Formula  Symmetry  Method  Remark  Heat of formation [eV atom⁻¹]
GeSi2N4  No. 11  PBE  doubtful: it includes the strain energy of another functional's geometry  -0.7